* aminated (001) monoclinic HfO₂ covered by 3.8 bridging NH₂ and 3.8 bridging OH per square nanometre, etch step *Hf + *OH + HBr(g) → *Hf-Br + H2O(g) (HBr turning OH into H2O), A = 1.06 nm² per surface cell: transition-state theory on ωB97M-V//r2SCAN+rVV10 (remark: not checked against measurements; a lower path may exist; the products lie above the transition state; the surface is metastable, as it has a lower form) log10 of the gas-surface reaction rate per open site in s⁻¹ at 1 Torr and 25 °C, gas phase as the initial state 3.7, log10 of the gas-surface reaction rate per open site in s⁻¹ at 1 Torr and 250 °C, gas phase as the initial state 3.1, log10 of the gas-surface reaction rate per open site in s⁻¹ at 1 Torr and 600 °C, gas phase as the initial state 2.9, log10 of the rate constant (s⁻¹) from the adsorbed state at 25 °C 10.4, log10 of the rate constant (s⁻¹) from the adsorbed state at 250 °C 11.2
* amorphous Ga-Zn-O with Ga:Zn = 5:1, 13 O atoms (those within 4 Å of the defect) at interstitial H (charge -1; as H on metal; nearest metals Ga at 1.7 Å, Ga at 2.0 Å, Ga at 2.5 Å, Zn at 2.9 Å and Ga at 3.1 Å): r2SCAN meta-GGA (remark: not checked against measurements; a learned potential made the glass; usually not the lowest form at this charge; without the cell's charged background, about 0.2 eV higher per unit of positive charge) average initial-state O 1s BE shift vs. the same atoms in the defect-free cell -0.25 eV
* the reaction BH3* + Cl* → BH2* + HCl* on Rh(111): rev-vdW-DF2 (remark: not checked against measurements) surface reaction energy ΔE, each adsorbate in its own cell 1.40 eV
* 8 N atoms/nm² at the interface between CsCl-type RhAl(110) and CsCl-type RhAl(110), written bottom/top, parallel close-packed rows: PBEsol + Landauer transport (remark: the same calculation in r2SCAN missed its lab check on sharp joins of pure metals; an idealized interface) Sharvin-corrected specific resistance 3.21 fΩ m², mean probability of electron backscattering at the interface 57.5 %, specific Landauer conductance (per unit area) 0.1790 ×10¹⁵ S/m²
* gas-phase dissociative ionization e⁻ + Hf(EtCp)(NMe2)2 → Hf(EtCp)(NMe2)⁺ (rearranged) + NMe2 + 2 e⁻: ωB97M-V//ωB97X-D3(BJ) (remark: not checked against measurements) thermochemical threshold at 0 K 9.10 eV
* first intermediate species in the splitting of the Ga–Sb linkage of Ga(OH)₂(H₂O)–SbH₂ (a molecular cluster model of GaSb) by HF attack in water, 3 further explicit waters, etchant at 1 mol/L, a path on which the metal first binds the new group; at this point: with the bond whole and a new group other than water on the metal: ωB97M-V/SMD//B3LYP-D4 WBI of the Ga–Sb bond to the leaving group 1, IAO atomic charge at the Ga centre 1.02 e, IAO partial charge of the leaving antimony atom 0.15 e, Wiberg bond index (WBI) for the new Ga-F bond 0.55
* Si0.5Ge0.5(100)-(2×1), with one H on each dimer atom, then modified (added HF: 4.9 per nm²), recoil ejection of F from the surface, kick along the outward normal to the F atom, which has 1 F-Si bond to the surface and is outermost, 1.22 nm² cell at 0 K, one trajectory after a recoil of 7.923 eV: r2SCAN molecular dynamics highest force resisting the escape of F from the surface 4.60 eV/Å, F rise at F_max 0.53 angstrom, trajectory angle to the surface normal upon detachment of the fluorine 21 °, lateral translational energy of F upon detachment from the surface 0.10 eV, Ek(slab) when the F gets clear of the surface 1.00 eV, largest displacement of any substrate atom when the fluorine atom breaks free of the surface 1.13 angstrom
* amorphous In-Zn oxide (In:Zn = 1:3), In atom (bonded to 6 O at 2.14 to 2.31 Å), defect-free, quenched sample 4: r2SCAN with semicore states (remark: such values missed their lab check, which had only other elements; a learned potential made the glass) ¹¹⁵In NMR quadrupolar coupling parameter C_Q -155 MHz
* Cl-adsorbed Al(100) (θ = 0.8 Cl/nm², initially adsorbate-free surface), reaction 1/2 Cl2(g) → Cl(surface), A = 1.27 nm² per surface cell: r2SCAN+rVV10 (remark: this method missed its lab check) cumulative average reaction energy up to this coverage, starting from zero -2.21 eV
* hydrogenated amorphous silicon nitride (SiN:H) with 20% H (modelled as Si44N62H26), one NH3 molecule, at one cell's lowest site, centred 2.24 Å from the nearest atom of the undisturbed glass, closest contact N to Si 1.83 Å: r2SCAN on r2SCAN+rVV10 geometries (remark: not checked against measurements; the glass is a bond-switching model; bonds of the glass change; for the intact gas, which may also react with the glass) solution energy (relative to the free gas, negative if bound) -0.86 eV
* pristine Ta(110), ordered monolayer of the phosphonic acid C18H39O3P (R-PO(OH)2 → RPO3H* + ½ H2, R = octadecyl), molecules packed at 4.35 per nm², 1 to a cell: BEEF-vdW on rev-vdW-DF2 geometries (remark: this kind of calculation missed its lab check; such changes were mostly too negative) work function shift relative to the uncoated surface -2.39 eV
* initially bare β-Si3N4(10-10), after replacing 0.8 N per nm² by 3 Cl each, reaction N(surface) + 3/2 Cl2(g) → 3 Cl(surface) + 1/2 N2(g), 1.32 nm² cell: rev-vdW-DF2//r2SCAN+rVV10 (remark: not checked against measurements; a rebuilt layer, which a real surface needn't reach) cumulative average reaction energy up to this coverage, starting from zero -8.92 eV